Simulation summary

At the RPBE//r²SCAN+rVV10 level, the reaction O-H* + InMe3 → O-InMe2* + CH4 (first ligand exchange) on AlN(10-10), outermost Al atoms each bonded to one OH, outermost N atoms each bonded to one H (0.93 nm² cell) (remark: not checked against measurements) shows a ΔE_ads before reaction (negative if bound) of 0.14 eV, a reaction energy from separated reactants to separated products of -1.05 eV, a product-complex energy relative to the separated reactants (products adsorbed, not yet desorbed) of -0.95 eV and an energy needed to release the adsorbed product into the gas phase of -0.10 eV. At the r²SCAN+rVV10 level, the etch step *GeCl2 + HCl(g) → *GeCl2-Cl + H (on 1 O) (HCl splitting its H-Cl bond; once the site has reacted with 2 HCl) on bare rutile GeO2(110) slab (1.07 nm² cell) (remark: not checked against measurements; sensitive to the slab's thickness) shows an energy of adsorption before reaction (negative = favourable) of -0.55 eV.